Calculated properties

We ran DFT-PBEsol on the Hf2ZrTi2N5 (010) surface (space group Imm2, no. 44) (t_film = 4.4 Å) and found that its mean nearest-neighbour distance is 2.135 Å, its extent of the slab's atomic coordinates along the surface normal is 2.453 Å and its closest atom–atom distance is 2.094 Å.
When a sheet of Ge4SSe3 (space group Pmc21) (2 layers) is calculated with rev-vdW-DF2, the mean nearest-neighbour distance is 2.511 Å, the z_max − z_min of the atomic positions is 8.100 Å and the average layer spacing d_avg is 5.461 Å.
We ran DFT-r2SCAN on the B11 ZrAg (110) surface (t_film = 4.9 Å) and found that its mean nearest-neighbour distance is 2.843 Å, its extent of the slab's atomic coordinates along the surface normal is 2.682 Å and its closest atom–atom distance is 2.843 Å.
When a two-dimensional crystal of ordered W0.5Mo0.5Se2 (space group Cm, no. 8) (thickness of 2 layers) is calculated with r2SCAN+D3(BJ), the mean nearest-neighbour distance is 2.527 Å, the z_max − z_min of the atomic positions is 9.876 Å and the average layer spacing d_avg is 6.551 Å.
We ran DFT-PBE on the TiTaSi4 (110) surface (space group F222, no. 22) (t_film = 6.3 Å) and found that its mean nearest-neighbour distance is 2.452 Å, its extent of the slab's atomic coordinates along the surface normal is 5.630 Å and its closest atom–atom distance is 2.381 Å.
When the BaSrHfZrO6 (100) surface (space group I-4, no. 82) (t_film = 11.7 Å) is calculated with DFT-PBE, the mean nearest-neighbour distance is 2.146 Å, the extent of the slab's atomic coordinates along the surface normal is 10.83 Å and the closest atom–atom distance is 1.934 Å.
When the YScInN3 (010) surface (space group Imm2, no. 44) (t_film = 7.1 Å) is calculated with DFT-PBE, the mean nearest-neighbour distance is 2.292 Å, the extent of the slab's atomic coordinates along the surface normal is 4.716 Å and the closest atom–atom distance is 2.228 Å.
When the (010) surface of Ag3CuSn2 (space group Immm) (4.2 Å film) is calculated with DFT-PBEsol, the mean nearest-neighbour distance is 2.631 Å, the extent of the slab's atomic coordinates along the surface normal is 2.480 Å and the closest atom–atom distance is 2.611 Å.